GdBrF2 [R-3m] by r2SCAN+rVV10 → field gradient Vzz (Gd) 6.00 ×10²¹ V/m², field gradient's asymmetry (Gd) 0.00, quadrupole coupling size (Gd) 184 MHz, highest NQR line (Gd) 92.2 MHz, field gradient Vzz (Br) -1.70 ×10²¹ V/m², field gradient's asymmetry (Br) 0.00